Simulation summary

We ran r²SCAN, of the electrons alone, at long wavelengths on BaY2Si3O10 [P21/m] and found that its refractive index is 1.746 and its birefringence Δn is 0.027. We ran r²SCAN, of the electrons alone, at long wavelengths on NaScMo2O8 [P-3m1, No. 164] and found that its refractive index is 1.826 and its birefringence Δn is 0.093. When V2O5 [P4/n, No. 85] is calculated with r²SCAN, of the electrons alone, at long wavelengths, the refractive index is 2.319 and the birefringence Δn is 0.511. As measured, V2O5 (Pmmn) has a refractive index of 2.42. When ZnV2O6 [Pm] is calculated with r²SCAN, of the electrons alone, at long wavelengths, the refractive index is 2.058 and the birefringence Δn is 0.270. When ScAgZnAsP [P3m1, No. 156] is calculated with PBE, of the electrons alone, the refractive index is 4.814 and the birefringence Δn is 0.012. When SrCaSi [Pnma, No. 62] is calculated with r²SCAN, of the electrons alone, at long wavelengths, the refractive index is 3.490 and the birefringence Δn is 0.045. We ran r²SCAN, of the electrons alone, at long wavelengths on CuZnP [F-43m, No. 216] and found that its refractive index is 4.376. When PtSnS [Pca2_1, No. 29] is calculated with r²SCAN, of the electrons alone, at long wavelengths, the refractive index is 4.120 and the birefringence Δn is 0.094. When Sc8O11 [P-1, No. 2] is calculated with r²SCAN, of the electrons alone, at long wavelengths, the refractive index is 2.424 and the birefringence Δn is 0.253. When CsNaPb2Te3 [R3m, No. 160] is calculated with r²SCAN, of the electrons alone, at long wavelengths, the refractive index is 3.047 and the birefringence Δn is 0.767. When Rb2TiMo3O12 [R32, No. 155] is calculated with r²SCAN, of the electrons alone, at long wavelengths, the refractive index is 2.173 and the birefringence Δn is 0.165. When Ba2PN3 [Cmcm, No. 63] is calculated with r²SCAN, of the electrons alone, at long wavelengths, the refractive index is 2.334 and the birefringence Δn is 0.069. We ran r²SCAN, of the electrons alone on Cu2HfTe3 [C2/m] and found that its refractive index is 3.769 and its birefringence Δn is 1.001. When Ra3Ga2N4 [Pnna, No. 52] is calculated with r²SCAN, of the electrons alone, at long wavelengths, the refractive index is 2.570 and the birefringence Δn is 0.115. When Li4TiO4 [Cmcm, No. 63] is calculated with r²SCAN, of the electrons alone, the refractive index is 1.759 and the birefringence Δn is 0.056. We ran r²SCAN, of the electrons alone, at long wavelengths on CaBr2O4 [Fddd, No. 70] and found that its refractive index is 1.973 and its birefringence Δn is 0.398.